Computed values

Formula  Symmetry  Functional  Net magnetic moment [μB per atom]
Co4Fe5  I4/mmm  r2SCAN  2.4